First-principles data

When an unsupported (100) nanosheet comprising 12 cationic layers of m-ZrO₂ (P21/c) (bare) is calculated with r2SCAN+rVV10 (remark: not checked against measurements), the mean cation Bader charge in cation layer 1 (counted from the surface, mean of both faces) is 2.58 e, the mean cation Bader charge in cation layer 2 (counted from the surface, mean of both faces) is 2.66 e, the mean cation Bader charge in cation layer 3 (counted from the surface, mean of both faces) is 2.67 e, the mean cation Bader charge in cation layer 4 (counted from the surface, mean of both faces) is 2.67 e, the mean cation Bader charge in cation layer 5 (counted from the surface, mean of both faces) is 2.67 e and the mean cation Bader charge in cation layer 6 (counted from the surface, mean of both faces) is 2.67 e.
We ran r2SCAN+rVV10 on an isolated slab with 7 metal-atom layers built from bulk P42/nmc Hf₀.₅Zr₀.₅O₂ in the (110) orientation (indexed on a 3.6 × 3.6 × 5.2 Å cell, Hf and Zr in alternate planes, bare) (remark: not checked against measurements; the film left that phase as it relaxed, and what it became depends on the search) and found that its mean cation Bader charge in cation layer 1 (counted from the face with the higher vacuum level) is 2.60 e, its mean cation Bader charge in cation layer 2 (counted from the face with the higher vacuum level) is 2.65 e, its mean cation Bader charge in cation layer 3 (counted from the face with the higher vacuum level) is 2.66 e, its mean cation Bader charge in cation layer 4 (counted from the face with the higher vacuum level) is 2.66 e, its mean cation Bader charge in cation layer 5 (counted from the face with the higher vacuum level) is 2.66 e and its mean cation Bader charge in cation layer 6 (counted from the face with the higher vacuum level) is 2.66 e.
We ran r2SCAN+rVV10 on an unsupported (010) nanosheet comprising 6 cationic layers of m-HfO₂ (P21/c) (2×1 cell, bare) (remark: not checked against measurements) and found that its mean cation Bader charge in cation layer 1 (counted from the surface, mean of both faces) is 2.61 e, its mean cation Bader charge in cation layer 2 (counted from the surface, mean of both faces) is 2.64 e and its mean cation Bader charge in cation layer 3 (counted from the surface, mean of both faces) is 2.65 e.